Within transition-state theory with Eckart tunneling on ωB97M-V//ωB97X-D3(BJ), the gas-phase ligand exchange Ti(N(CH3)2)3Cp + AlCl3 → Ti(N(CH3)2)2CpCl + Al(N(CH3)2)Cl2 (remark: not checked against measurements; in ωB97M-V at 300 °C it's limited by collisions, so only an upper bound; overstated, as the saddle lies below the reactants) is found to have a decadic logarithm of the fraction of reactive collisions in the infinite-pressure limit at 100 °C of 0.0, a decadic logarithm of the fraction of reactive collisions in the infinite-pressure limit at 200 °C of 0.0, a decadic logarithm of the fraction of reactive collisions in the infinite-pressure limit at 300 °C of 0.0 and a decadic logarithm of the fraction of reactive collisions in the infinite-pressure limit at 400 °C of 0.0.
Within transition-state theory with Eckart tunneling on ωB97M-V//ωB97X-D3(BJ), the gas-phase formation of Ti(NH2)2Br2 and HBr from Ti(NH2)Br3 and NH3 by protonolysis (remark: this method missed its lab check on rates) is found to have a decadic logarithm of the fraction of reactive collisions in the infinite-pressure limit at 100 °C of -12.7, a decadic logarithm of the fraction of reactive collisions in the infinite-pressure limit at 200 °C of -11.1, a decadic logarithm of the fraction of reactive collisions in the infinite-pressure limit at 300 °C of -10.0 and a decadic logarithm of the fraction of reactive collisions in the infinite-pressure limit at 400 °C of -9.2.
Within transition-state theory with Eckart tunneling on ωB97M-V//ωB97X-D3(BJ), the gas-phase protolysis Ti(CH3)Cl3 + N2H4 → Ti(NH2NH)Cl3 + CH4 (remark: this method missed its lab check on rates) is found to have a decadic logarithm of the fraction of reactive collisions in the infinite-pressure limit at 100 °C of -9.8, a decadic logarithm of the fraction of reactive collisions in the infinite-pressure limit at 200 °C of -9.1, a decadic logarithm of the fraction of reactive collisions in the infinite-pressure limit at 300 °C of -8.5 and a decadic logarithm of the fraction of reactive collisions in the infinite-pressure limit at 400 °C of -8.1.